Simulation summary

| Formula | Case | Functional | Remark | Result |
|---|---|---|---|---|
| antiparallel bilayer of GaSe-type AlTe on InSe in AbbA CbbC stacking | sites labeled bottom to top, uppercase for anions and lowercase for cations, strained to the same lattice parameter | HSE06 on r²SCAN+rVV10 geometries | not checked against measurements | VBM relative to the vacuum level above (at 0.19 of the way from Γ to K) -5.666 eV; VBM weight on layer 1 from the bottom 23 %; VBM weight on layer 2 from the bottom 77 %; E_C(Γ) − E_vac,top -4.021 eV; layer 1 character of the conduction-band minimum (bottom layer = 1) 93 %; layer 2 character of the conduction-band minimum (bottom layer = 1) 7 % |
| anti-aligned SnSe2-on-ZrSe2 bilayer in the AbC BaC registry | sites labeled bottom to top, uppercase for anions and lowercase for cations, strained to the same lattice parameter | rev-vdW-DF2 | not checked against measurements | E_VBM − E_vac (top side) -5.890 eV; CBM vs. vacuum (top surface) -5.488 eV |
| a 5-layer stack of WSe2 in AbA CaC AbA BaB AbA stacking | sites lettered from the bottom, anions in capitals | rev-vdW-DF2 with spin-orbit coupling | not checked against measurements | zone-center VBM energy with the top-side vacuum level set to zero -5.047 eV; VBM weight on layer 1 from the bottom 4 %; VBM weight on layer 2 from the bottom 18 %; VBM weight on layer 3 from the bottom 38 %; VBM weight on layer 4 from the bottom 32 %; VBM weight on layer 5 from the bottom 7 % |
| 5-layer MoS2 with AbA BaB AbA BaB AbA stacking | stacking order: bottom → top, anions: uppercase | r²SCAN+rVV10 | not checked against measurements | zone-center VBM energy with the top-side vacuum level set to zero -5.535 eV; VBM weight on layer 1 from the bottom 6 %; VBM weight on layer 2 from the bottom 26 %; VBM weight on layer 3 from the bottom 38 %; VBM weight on layer 4 from the bottom 26 %; VBM weight on layer 5 from the bottom 6 % |
| monolayer H-MoSTe (Te–Mo–S, Te side down) stacked on monolayer WSe2 in the AbA CbC configuration | sites labeled bottom to top, uppercase for anions and lowercase for cations, strained to the same lattice parameter | rev-vdW-DF2 | not checked against measurements | E_VBM − E_vac (top side) -6.169 eV; CBM vs. vacuum (top surface) -5.168 eV |
| 4-layer stack of BN in Ab Bc Ca Bc stacking | stacking order: bottom → top, anions: uppercase | rev-vdW-DF2 with spin-orbit coupling | not checked against measurements | valence-band maximum (VBM) at K vs. vacuum above the slab -5.897 eV; VBM weight on layer 1 from the bottom 100 %; VBM weight on layer 2 from the bottom 0.00 %; VBM weight on layer 3 from the bottom 0.00 %; VBM weight on layer 4 from the bottom 0.00 %; vacuum-aligned CBM at M (top-side vacuum reference) -1.748 eV |
| an SnS-type monolayer of SnS | at -2% biaxial strain, relaxed from a polar start | r²SCAN+rVV10 | not checked against measurements | valence band maximum relative to the vacuum above (at 0.74 of the way from Γ to X) -4.823 eV; E_C(Γ) − E_vac,top -3.138 eV |
| van der Waals stack of 4 WS2 monolayers arranged as AbA/BcB/AbA/BcB | stacking order: bottom → top, anions: uppercase | rev-vdW-DF2 | not checked against measurements | E_VBM − E_vac (top side) -5.408 eV; CBM vs. vacuum (top surface) -4.279 eV |
| a 5-layer stack of H-MoTe2 in AbA BcB CaC AbA BcB stacking | sites lettered from the bottom, anions in capitals | rev-vdW-DF2 | not checked against measurements | E_VBM − E_vac (top side) -5.063 eV; CBM vs. vacuum (top surface) -4.311 eV |
| parallel heterobilayer of SnS2 on GaSe with AbbA CaB stacking | sites labeled bottom to top, uppercase for anions and lowercase for cations, strained to the same lattice parameter | optB86b-vdW | not checked against measurements | E_VBM − E_vac (top side) -6.015 eV; CBM vs. vacuum (top surface) -5.501 eV |
| antiparallel bilayer of InSe in AbbA BaaB stacking | stacking order: bottom → top, anions: uppercase | HSE06 on r²SCAN+rVV10 geometries | not checked against measurements | VBM relative to the vacuum level above (at 0.15 of the way from Γ to K) -6.178 eV; VBM weight on layer 1 from the bottom 50 %; VBM weight on layer 2 from the bottom 50 %; E_C(Γ) − E_vac,top -4.287 eV; layer 1 character of the conduction-band minimum (bottom layer = 1) 50 %; layer 2 character of the conduction-band minimum (bottom layer = 1) 50 % |
| MoS2 monolayer covered by a parallel-oriented WS2 monolayer in AbA CaC registry | sites labeled bottom to top, uppercase for anions and lowercase for cations, strained to the same lattice parameter | optB86b-vdW | not checked against measurements | E_VBM − E_vac (top side) -5.554 eV; CBM vs. vacuum (top surface) -4.282 eV |